{"formula": "BaRhCoAs2", "sg": "#119", "xc": "DFT (PBEsol)", "remark": "without LO-TO splitting", "highest-frequency Γ mode without LO–TO splitting [cm⁻¹]": 278}